Computed values

Task: estimate the SOGGA result for Co3Ga2Al2 (0001) (R-3m) (19.2 Å thick).
Answer: mean density of states in a window of roughly ±0.2 eV centred on E_F 0.742 states/eV per atom

Q: What does r2SCAN meta-GGA give for V substituting for Pt in PtMn (P4/mmm) (1 in 16) (remark: doubtful: it includes the strain energy of another functional's geometry)?
A: The substitution energy E_sub is 1.98 eV.

Q: What does r2SCAN+SOC give for HfTi3C2N2 (11-20) (R3m) (7.7 Å thick)?
A: The mean density of states in a window of roughly ±0.2 eV centred on E_F is 0.329 states/eV per atom.

Task: estimate the PET-OMat-S (machine-learned potential) result for ordered Ta0.875Nb0.125C (R-3m).
Answer: Voigt–Reuss–Hill shear modulus 174.8 GPa, VRH-averaged elastic modulus E 442.5 GPa, elastic modulus C11 535.4 GPa, elastic modulus C12 184.8 GPa, elastic modulus C13 223.7 GPa and elastic modulus C33 495.3 GPa

Q: What does BEEF-vdW give for Cd5S3SeTe (010) (Imm2) (8.5 Å thick)?
A: The ionisation energy is 5.55 eV.

Q: What does r2SCAN meta-GGA give for Hf2S (dihafnium sulfide) (P-3m1)?
A: The elastic modulus C33 is 222.4 GPa, the elastic modulus C44 is 100.4 GPa, the VRH Poisson's ratio is 0.292, the longitudinal sound velocity v_l (polycrystalline) is 4.520 km s⁻¹, the isotropic aggregate V_S is 2.451 km s⁻¹ and the Debye temperature (elastic) is 303.5 K.

Q: What does DFT (PBEsol) give for Zn_Pd in PtPdCu6 (P4/mmm) (1/4 substitution)?
A: The mean density of states in a window of roughly ±0.4 eV centred on E_F is 0.357 states/eV per atom.

Task: estimate the HSEsol result for the (001) surface of CsZnI3 (C2/m) (12.3 Å film).
Answer: electron affinity (EA) 2.11 eV

Task: estimate the r2SCAN+rVV10 result for the (11-20) surface of Ba4Rh2AuZn (P-6m2) (11.3 Å film).
Answer: mean density of states in a window of roughly ±0.2 eV centred on E_F 0.621 states/eV per atom

Q: What does DFT (PBEsol) give for cubic thallium manganese chloride?
A: The calculated largest spacing between adjacent energy levels near the Fermi level is 2.211 eV and the calculated highest occupied to lowest unoccupied eigenvalue gap is 2.211 eV.

Q: What does vdW-DF-C09 give for Tl_Hg in Rb6HgS4 (P6_3mc) (1/4 substitution) (remark: doubtful: the moment doesn't fit the electron count, so bands are partly filled on this k-mesh)?
A: The net μ_spin per cell is 0.778 Bohr magnetons and the maximum local spin moment is 0.147 Bohr magnetons.

Q: What does BLYP give for YGaF6 (001) (Fm-3m) (8.1 Å thick)?
A: The calculated VBM–CBM gap is 5.39 eV.

Q: What does r2SCAN meta-GGA give for Cs2SnHgBr6 (R-3)?
A: The calculated largest spacing between adjacent energy levels near the Fermi level is 0.261 eV and the calculated highest occupied to lowest unoccupied eigenvalue gap is 0.261 eV.

Task: estimate the r2SCAN meta-GGA result for FePtCu2 (P4mm).
Answer: calculated VBM–CBM gap 0.00 eV

Q: What does SCAN+rVV10 give for K4InBr2Cl3 (C2/m)?
A: The reciprocal of the direction-averaged inverse hole effective mass is 1.092 mₑ.

Q: What does HSE06 hybrid DFT give for ScCuSe2 (P3m1)?
A: The calculated largest spacing between adjacent energy levels near the Fermi level is 1.579 eV and the calculated highest occupied to lowest unoccupied eigenvalue gap is 1.579 eV.

Task: estimate the HSE12s result for Ti2Ta4Nb (010) (P-1) (18.3 Å thick).
Answer: mean density of states in a window of roughly ±0.2 eV centred on E_F 1.055 states/eV per atom

Q: What does DFT (PBEsol) give for Pt_Co (next to 4 Co, 4 Fe and 4 Mn) in Mn3Fe3Co2Ni4 (P4mm) (dopant: Pt, 25%)?
A: The mean density of states in a window of roughly ±0.4 eV centred on E_F is 1.195 states/eV per atom, the degree of spin polarisation around E_F is 13.33 %, the net μ_spin per cell is 25.14 Bohr magnetons and the maximum local spin moment is 2.549 Bohr magnetons.

Q: What does r2SCAN+SOC give for Zr_i (q = 0) in Mg2Zr2Ti (I4/mmm) (65-atom host supercell)?
A: The mean density of states in a window of roughly ±0.4 eV centred on E_F is 0.716 states/eV per atom.

Q: What does DFT (PBEsol) give for H_i (q = 0) in LaYFe2CGe2 (Cm) (28-atom host supercell)?
A: The mean density of states in a window of roughly ±0.4 eV centred on E_F is 0.559 states/eV per atom.

Task: estimate the optB86b-vdW result for In_i (q = 0) in Hf4InTe8 (R-3m) (relative to the pure elements, supercell of 26 atoms) (remark: doubtful: it includes the strain energy of another functional's geometry).
Answer: formation energy E_f 0.18 eV

Q: What does r2SCAN meta-GGA give for the (100) surface of BaAu2Ga2 (I4/mmm) (9.1 Å film)?
A: The work function is 3.56 eV.

Task: estimate the r2SCAN+SOC result for a (001)-oriented surface of HfTa4C5 (tetratantalum hafnium pentacarbide) (I4/m) (8.9 Å thick).
Answer: work function 3.43 eV

Task: estimate the vdW-DF2 result for the (100) surface of MnNi3 (I4/mmm) (7.0 Å film) (remark: not the ground state; doubtful: it includes the strain energy of another functional's geometry).
Answer: surface energy per unit area 1.74 J/m2